Computed values

Co21Ni2Pt in Immm | SevenNet-l3i5 (machine-learned potential) | ΔH_f: 0.0 eV atom⁻¹
TiMo5Al2 in P-4m2 | HSE06 hybrid DFT | ΔH_f: -0.3 eV atom⁻¹
LaRh3In4 in Im-3m | DFT (PBEsol) | ΔH_f: 0.1 eV atom⁻¹
BeAg2GeS4 in I-4 | r2SCAN+D3(BJ) | ΔH_f: -0.6 eV atom⁻¹
RbKCdO2 in I4mm | SevenNet-l3i5 (machine-learned potential) | ΔH_f: -1.1 eV atom⁻¹
ordered Pd3PtZn0.5Cd1.5 in I4mm | r2SCAN meta-GGA | ΔH_f: -0.3 eV atom⁻¹
Cu2Au7 in P-31m | DFT (PBEsol) | ΔH_f: 0.0 eV atom⁻¹
VNi2Zn in P4/mmm | mBEEF (remark: doubtful: it includes the strain energy of another functional's geometry) | ΔH_f: -0.2 eV atom⁻¹